In2Pb2S3Po2 in P-3m1, No. 164, (0001)-plane biaxial strain: +0.8% / r2SCAN+rVV10 / lattice constant a 4.226 Å / lattice constant c 16.62 Å / density 7.482 g/cm³ / mean distance to the nearest neighbour 2.942 Å / shortest distance from Po to its first shell of neighbours 2.918 Å / longest distance from Po to its first shell of neighbours 2.918 Å
MnYC in P42/mmc, No. 131 / HSE06 (remark: not the ground state; doubtful) / volume 17.2 Å³/atom
AgCu4AuSn2 in Pmm2 / PET-OMat-S (machine-learned potential) / volume 16.2 Å³/atom
Ca4As2ClI in R-3m, R-3m order with 20% unlike pairs / GGA-PBEsol / calculated band gap 1.13 eV